First-principles data

With HSE06 on r²SCAN geometries, we obtain for Mg_Al at the perfect basal screw dislocation in aluminum nitride (P63mc, #186) (Burgers vector 1/3⟨11-20⟩, line along ⟨11-20⟩, core structure: shuffle set, in the middle of a six-membered ring, one defect per 12.4 Å of line) (remark: the same calculation in r2SCAN missed its lab check in Si) a defect–dislocation binding energy at EF = EV + 0.27 eV, positive for attraction of 1.80 eV and a defect–dislocation binding energy at EF = EV + 5.28 eV, positive for attraction of 0.91 eV.
With PW6B95-D3(BJ)//ωB97X-D3(BJ), we obtain for the gas-phase abstraction pathway from AlH(CH3)2 + CF3 to Al(CH3)2 + CHF3 (remark: the same calculation in ωB97M-V missed its lab check on activation energies) a Δ‡H at 298 K (doublet PES, referenced to separated reactants) of -0.4 kJ mol⁻¹.
Calculations on silicon-site vanadium in zirconium silicate (I41/amd, #141) with r²SCAN with HSE06 band edges (remark: a further charge may be stable; a charge may not be stable; the carriers may be the host's own; this method missed its lab check) yield a lowest stable charge state of -2 e.
Calculations on the reaction AlMe2(OiPr) → AlMe(OiPr)* + Me* (dissociative adsorption) on clean TiN(100) (lateral cell area of 1.16 nm²) with r²SCAN+rVV10 (remark: this method missed its lab check on barriers; its electronic state is in doubt) yield a forward reaction barrier from the adsorbed state of 2.01 eV, a transition state energy with respect to the isolated reactants of -0.88 eV and a reverse barrier of 0.02 eV.
With r²SCAN, we obtain for a near-interface V_Ga at Al2SiO5/GaN(0001) (3.5 Å deep in GaN, interface 1, Ga-face (0001) GaN/Al2SiO5) (remark: one site in one model; a metastable level in HSE06; the defect moves or rebonds away from this site; includes a wider rearrangement of the stack; the same calculation in HSE06 missed its lab check) a (+2/+1) charge transition level above the VBM of GaN of 1.71 eV.
Calculations on the reaction Si-O + H2 → Si-H + H-O of one molecule with one Si-O bond in amorphous Zn2SiO4 (at one 1.62 Å bond picked for a low transition state, with the attacked Si bonded to 4 O, and the leaving O to 1 Si and 2 Zn at angles of 120° and 141° to the bond) with PBE0-D3(BJ) on r²SCAN+rVV10 geometries (remark: a learned potential made the glass; reducing the cations instead may be far more favourable; the attacked bond doesn't fully break) yield a calculated HOMO–LUMO gap of the transition-state cell at Γ of 3.53 eV and a calculated zone-center band gap of the reacted supercell of 4.84 eV.
Calculations on the oxygen-zinc pair (O_As–Zn_Ga) in cubic gallium arsenide (charge 0, C3v symmetry, local vibrational mode: the highest of 2, 2-fold degenerate) with r²SCAN yield a harmonic vibrational frequency of 394 cm-1, a harmonic vibrational frequency (64-site supercell, single k-point) of 397 cm-1 and a harmonic frequency ω with the defect oxygen atom labeled as ¹⁸O instead of ¹⁶O of 373 cm-1.
With optB88-vdW//rev-vdW-DF2, we obtain for the reaction Ti(CH3CH(CH3)O)3* → Ti(CH3CH(CH3)O)2* + CH3CH(CH3)O* on Si/Ti-terminated C54-TiSi2(131) (axes a < b < c) (remark: the same calculation in rev-vdW-DF2 missed its lab check; the barrier may be too low, as DFT didn't follow the whole path) an Ea from the adsorbed reactant of 1.35 eV.
Calculations on the reaction B-O-H* + GaMe3 → B-O-GaMe2* + CH4 (next cycle's ligand exchange; following O-H* + BCl3 → O-BCl2* + HCl and then O-BCl2* + H2O → O-BCl(OH)* + HCl and then O-BCl(OH)* + H2O → O-B(OH)2* + HCl; the grafted B is bonded to one O of the surface) on α-cristobalite SiO2(101) with 4.9 single silanols per nm² (1.63 nm² cell) with transition-state theory on HSE06-D3(BJ)//r²SCAN+rVV10 with a ωB97M-V cluster correction (remark: r2SCAN+rVV10 missed its lab check on barriers) yield a log10(kf/s⁻¹) at 300 °C starting from the adsorbed pre-reaction complex of 3.6 and a log10(kf/s⁻¹) at 400 °C starting from the adsorbed pre-reaction complex of 5.0.
With PBEsol, we obtain for diffusion of the pair of substitutional Sn and a vacancy on Si sites along the Σ11 (113)[1-10] symmetric tilt grain boundary in fluorite NiSi2 (remark: not checked against measurements) a ΔE_seg (reference: same defect in bulk NiSi2, negative = segregation favored) of -1.53 eV.
Calculations on Bi impurity in zirconium carbide (Fm-3m, #225) (chemical-potential range limited by precipitation of the pure elements or by vacancies forming spontaneously, without other compounds as competing phases) with RPBE on r²SCAN geometries (remark: the same calculation in r2SCAN missed its lab check; this route is in doubt) yield an activation energy for Zr-vacancy-mediated diffusion at equilibrium under Zr-rich conditions, referenced to the most stable site of 9.72 eV and an equilibrium activation energy Q for diffusion via Zr vacancies in the C-rich limit, measured from its lowest-energy site of 8.09 eV.
Calculations on Tc on Si's site in beta-Si3N4 (P63/m) (charge +1, spin 1, about Cs symmetry, nucleus: Si with 4 N at 1.71 to 1.75 Å, 2.95 Å from the atom with the most spin) with HSE06 (remark: the isotropic part lacks core polarization) yield an A_iso(²⁹Si) of -16.4 MHz and a ²⁹Si anisotropic HFCC A_aniso (A∥ = A_iso + 2A_aniso) of -1.36 MHz.
With PBEsol ΔSCF on r²SCAN+rVV10 geometries, we obtain for an F atom (in F3S, which has no bond to the surface; bonded to S; F-S 1.53 Å) of reacted SF6 (split into F3S (with no bond to the surface), 2 × F (on In) and F (on P)) on bare InP(110) (coverage 0.68 per nm²) (remark: not checked against measurements; other products may be lower; less sure, as electrons probably drifted into a level that the hole pulls down; a charge-transfer final state, so the main line may lie higher) a ΔBE(F 1s) vs. F bonded to S in SF6(g) of -1.76 eV.
With harmonic transition-state theory on RPBE//rev-vdW-DF2, we obtain for the reaction CH3CH(CH3)NCHCHNC(CH3)CH3* → CH3CH(CH3)NCHCNC(CH3)CH3* + H* on Ni(111) a log10 of the forward rate constant in s⁻¹ at 200 °C of 10.0, a log10 of the forward rate constant in s⁻¹ at 300 °C of 10.6, a log10 of the forward rate constant in s⁻¹ at 400 °C of 11.0 and a log10 kb (s⁻¹ per site, unit coverages) at 300 °C of 7.6.
With HSE06 on r²SCAN geometries, we obtain for substitutional Cl on the S site at a perfect screw dislocation in zinc sulfide (F-43m, #216) (Burgers vector 1/2⟨110⟩, line along ⟨110⟩, core structure: shuffle set, in the middle of a six-membered ring, one defect per 15.2 Å of line) (remark: the same calculation in r2SCAN missed its lab check in Si; the core shifts or is rebuilt, so it depends on the defects' spacing) a binding energy to the dislocation in charge state +1 (positive = attractive) of 0.44 eV.
Calculations on V migration by the vacancy mechanism in Ta2AlC (P63/mmc) (on Al's site, paired with a vacancy of Al) with r²SCAN yield a local magnetic moment on V in the transition state of 1.81 Bohr magnetons, a V_rel (saddle point) of 1.2 Å^3, a nearest vanadium-tantalum distance at the transition state of 2.58 Å and a nearest vanadium-aluminum distance at the transition state of 2.59 Å.
With PBEsol on r²SCAN geometries, we obtain for the recoil ejection of SiH3 from the surface of H-passivated Si(100)-2×1 (one H on every dimer atom) after an uptake of 5.1 HCl/nm² (SiH3 group with 1 Si–Si back-bond and its Si at 2.39 Å below the outermost atom, launched as a whole along the outward normal, 1.18 nm² surface cell, T = 0 K) (remark: the same calculation in r2SCAN missed its lab check on differences between elements' cohesive energies) a neutral SiH3 removal energy at frozen geometry of 3.03 eV.
Calculations on a C atom (in C4H13N2OZr; bonded to 3 H and N; one of 4 alike) of the adsorbed product of the step O-Zr(NMe2)3* + H2O → O-Zr(NMe2)2(OH)* + HNMe2 (earlier: Zr(NMe2)4 binds at O-H and loses NMe2 as HNMe2) on hydroxyl-terminated hexagonal La2O3(0001) with a surface OH density of 10.0 nm⁻² (areal coverage of 0.83 per square nanometer) with r²SCAN ΔSCF on r²SCAN+rVV10 geometries (remark: not checked against measurements; one of several forms of this termination; the surface is metastable, as it has a lower form; the product may have lower forms; a little less sure, as it converged slowly) yield a C 1s chemical shift relative to C bonded to 3 H and N in gaseous tetrakis(dimethylamido)zirconium, averaged over 8 such atoms of -1.72 eV and a relaxation (final-state) contribution to the C 1s core-level shift relative to C bonded to 3 H and N in gaseous Zr[N(CH3)2]4, mean over 8 such atoms of -0.71 eV.
Calculations on substitutional Li on the Ti site in amorphous Ti47N33O20 (unweighted average over sites) with r²SCAN (remark: not checked against measurements; a learned potential made the glass; sites were chosen for an easy hop of the host's atom) yield an impurity–vacancy binding energy with a neighboring V_Ti (positive values mean attraction) of -0.37 eV, an energy barrier for hopping into an adjacent Ti vacancy of 0.09 eV and a ΔQ relative to Ti self-diffusion (ΔEm − Eb, vacancy mechanism, Eb > 0 for attraction) of -0.38 eV.
With HSE06 on r²SCAN geometries, we obtain for a Zn atom (bonded to 4 O at 1.90 to 2.20 Å) in amorphous Ga-Zn mixed oxide with a molar Ga-to-Zn ratio of 1:2 (defect-free, melt-quenched sample 3) (remark: such values missed their lab check; a learned potential made the glass) a ⁶⁷Zn quadrupolar coupling constant C_Q of 21.5 MHz.
Calculations on HI adsorbed on Ru(0001) precovered with 1.9 (MeCp) per nm² (1.59 nm² cell) with RPBE//rev-vdW-DF2 (remark: the same calculation in rev-vdW-DF2 missed its lab check on clean surfaces; an adsorbed state may be short-lived; the clean surface's cell may differ in width) yield an adsorption energy difference from the bare surface (positive if weaker) of 0.12 eV.
With HSE06 ΔSCF on r²SCAN+rVV10 geometries, we obtain for a surface Zn atom (bonded to 2 O and F, and to F of the adsorbate; 2.7 Å below the adsorbate-free surface's top heavy atom) beside reacted F2 (split into 2 × F (on Zn)) on fluorinated wurtzite ZnO(10-10) (F coverage 11.9 nm⁻²) (areal coverage of 0.75 per square nanometer) (remark: its lab check passed, but had no case like this; the surface is metastable, as it has a lower form; other products may be lower) a Zn 2p3/2 BE shift from the substrate signal of 0.94 eV.
Calculations on the reaction CHNH2* → CHNH* + H* on Al-terminated D023-ZrAl3(110) with r²SCAN+rVV10//rev-vdW-DF2 (remark: not checked against measurements) yield a ΔEr (each adsorbed species calculated separately) of -0.53 eV.
Calculations on the nitrogen-phosphorus pair (N_O–P_Si) in hafnon (hafnium silicate) (charge 0, Cs symmetry, atom: the defect's P, with 1 N and 3 O as neighbours) with r²SCAN yield a maximum eigenvalue of the atom's 3×3 on-site Hessian block (all other atoms frozen) of 70.8 eV/Å², a second-largest eigenvalue of the single-atom Hessian (all other atoms frozen) of 53.2 eV/Å² and a self-force constant along the softest principal axis with the rest of the lattice frozen of 45.3 eV/Å².
Calculations on a Cl atom (in Cl3Si; bonded to Si) of the adsorbed product of the step SiCl3* → SiCl2* + Cl* (earlier: Si2Cl6 dissociates at its bond to SiCl3; SiCl3 = trichlorosilyl) on bare, unpassivated (-111) surface of the monoclinic polymorph of ZrO2 (areal coverage of 0.75 per square nanometer) with r²SCAN+rVV10 (remark: the product may have lower forms) yield a d_Cl-Si of 2.06 Å and a vertical distance above the highest heavy atom of the adsorbate-free surface of 3.4 Å.
With binary-encounter-Bethe (BEB) theory on G0W0 levels//ωB97X-D3(BJ), we obtain for gaseous MoF3(NH2) (name: amidotrifluoromolybdenum) (remark: not checked against measurements) a total EI cross section (70 eV) of 10.6 Å², a total EI cross section (100 eV) of 11.0 Å², a total EI cross section (200 eV) of 9.71 Å², a total EI cross section (500 eV) of 6.21 Å² and a total EI cross section (1000 eV) of 3.90 Å².
With ωB97X-D3(BJ), we obtain for the transition state of the gas-phase ligand exchange TiHBr3 + SiH4 → TiH2Br2 + SiH3Br (singlet path) a bond-breaking Ti···Br distance of 2.50 Å, a MBO(Ti–Br) for the breaking bond of 0.69, a bond-breaking Si···H distance of 1.70 Å, a MBO(Si–H) for the breaking bond of 0.39, a r(Ti–H) for the bond being formed of 1.72 Å and a Mayer's bond order for the nascent titanium-hydrogen bond of 0.54.
With r²SCAN+rVV10//rev-vdW-DF2, we obtain for the surface step Ir(acac)3* → Ir(CH3C(O)CC(CH3)O)(acac)2* + H* on a slab of Ir(211) carrying 1.1 preadsorbed acetylacetonate per nm² (1.82 nm² cell, acac: acetylacetonate) (remark: the same calculation in rev-vdW-DF2 missed its lab check on clean surfaces' barriers) an Ea from the adsorbed reactant of 1.00 eV and a ΔEa,app (covered − clean), with gas-phase reference states of 1.16 eV.
Calculations on the O atom (of those within 4 Å) whose 1s level changes most at an O vacancy (charge 0) in amorphous multicomponent oxide with In, Ga and Zn cations in a mole ratio of 4:1:1 with r²SCAN with a full core hole (remark: such values missed their lab check; a learned potential made the glass; some sites may ionize in a larger cell; some sites aren't minima in HSE06; some sites include a lasting rearrangement of the glass) yield an arithmetic mean of the oxygen K-edge onsets of 25 sites (defined at 0.25 Mb, 1 eV spectral broadening, energy axis calibrated with the measured ZnO peak) of 531.50 eV, an O K-edge XANES onset energy (minimum across 25 sites, 0.25 Mb cross-section criterion, 1 eV broadening, energy scale aligned with the measured ZnO peak) of 530.68 eV, a photon energy at which the O K-edge absorption cross-section rises to 0.25 Mb (highest of 25 sites, 1 eV broadening, calibrated on the experimental ZnO peak) of 532.39 eV, a standard deviation (1σ) of the O K-edge absorption onset over 25 sites of 0.54 eV, a site-averaged oxygen K-edge X-ray absorption onset for the 4 atoms bound to 2 indium and 1 gallium (taken at 0.25 Mb after 1 eV broadening and calibration to the experimental peak of ZnO) of 531.87 eV and a site-averaged oxygen K-edge X-ray absorption onset for the 3 atoms bound to 2 indium and 1 zinc (taken at 0.25 Mb after 1 eV broadening and calibration to the experimental peak of ZnO) of 531.01 eV.
Calculations on the oxygen-oxygen pair (O_As–O_As) in zinc-blende aluminum arsenide (F-43m, #216) (charge +2, C2v symmetry, local vibrational mode: the highest of 10 found about its light atoms, shared by the defect's O and O) with r²SCAN (remark: further local modes may be missing) yield a harmonic vibrational frequency of 504 cm-1, a harmonic vibrational frequency (64-site supercell, single k-point) of 504 cm-1 and a vibrational frequency in the harmonic approximation with both oxygen atoms of the defect as oxygen-18 rather than oxygen-16 of 482 cm-1.
Calculations on OH⁻-induced Si–Si cleavage of Si(SiH3)F2-SiH3 in water (cluster model for Si) (6 additional explicit water molecules, 1 M etchant, associative mechanism) with LC-ωPBE-D3(BJ)/SMD//B3LYP-D4 (remark: this method missed its lab check) yield a relative Gibbs energy of the pre-reactive complex (25 °C, separated reactants as zero) of 19.9 kJ mol⁻¹, a free-energy difference at 25 °C (first intermediate, an adduct, minus separated reactants) of -53.2 kJ mol⁻¹, a Gibbs free energy change at 25 °C from the separated reactants to the second intermediate, with the bond broken and a new group bonded to the central atom of 3.8 kJ mol⁻¹, a Gibbs free energy of TS3 (2 H transfers) relative to the separated reactants at 25 °C of 1.6 kJ mol⁻¹ and a relative free energy of the product complex (PC) at 25 °C, with the sum of the isolated reactants set to zero of -153.6 kJ mol⁻¹.
Calculations on the carbon-vacancy pair (C_O–Vac_O) in ferroelectric orthorhombic hafnium oxide (charge -4, at a 3-fold site of O, C1 symmetry, local vibrational mode: the only one, mainly a stretch of Hf-C) with r²SCAN (remark: its lab check passed, but had no case like this) yield a harmonic vibrational frequency of 844 cm-1 and a harmonic vibrational wavenumber after ¹²C → ¹³C isotopic substitution of the defect's C of 817 cm-1.